Simulation summary

YCoSi2 [Cmcm] | r²SCAN + Boltzmann transport (remark: this method missed its lab check) | EMFP at 295 K, ∥ a (ρλ product / phonon-limited resistivity): 5.47 nm | electron mean free path in the b direction at 295 K, as the ρλ product over the electron-phonon resistivity: 4.55 nm | c-axis electron mean free path at 295 K, ρλ/ρph: 5.56 nm | current-weighted average electronic mean free path in the a direction at 295 K: 6.10 nm | current-weighted electron MFP along b at 295 K: 4.68 nm | current-weighted average electronic mean free path in the c direction at 295 K: 6.00 nm